DFT results

dissociation of adsorbed NH$_3$ into adsorbed NH$_2$ and H on F-precovered Rh(111) (11.9 F atoms per nm²), 1.01 nm² of surface per periodic cell by optB88-vdW//rev-vdW-DF2 (remark: the same calculation in rev-vdW-DF2 missed its lab check on clean surfaces' barriers) -> reaction barrier measured from the adsorbed reactant 2.73 eV, ΔE$_{TS}$ relative to the clean surface (gas-phase reference for both) 0.06 eV